DD-PBE0 on HSE06 geometries gives Mg on Hf's site next to interstitial H in HfZrO4 (Pc) (polar orthorhombic phase, Hf and Zr in alternate (001) planes, charge 0, spin 1/2, about C1 symmetry, nucleus: Zr with 7 O at 2.02 to 2.28 Å, 2.27 Å from the atom with the most spin) (remark: this charge is never the stable one; the isotropic part is numerically unsure by about 3 MHz; the isotropic part lacks core polarization) an isotropic ⁹¹Zr HFCC of 8.11 MHz.
r²SCAN on HSE06 geometries predicts that a Si–Si defect pair (Si_Zr–Si_Zr) in monoclinic ZrO2 (P21/c, no. 14) (charge -1, spin 1/2, about C1 symmetry, nucleus: Zr with 7 O at 2.07 to 2.26 Å, 3.37 Å from the atom with the most spin) (remark: hardly checked against measurements for such a metal; this charge is never the stable one; much of the isotropic part may be the PAW potential's error; the isotropic part is numerically unsure by about 3 MHz; the orbital term is left out, and may be large; the isotropic part lacks core polarization; in a test radical the isotropic part was over 25% off the all-electron value) has an isotropic ⁹¹Zr HFCC of 18.7 MHz.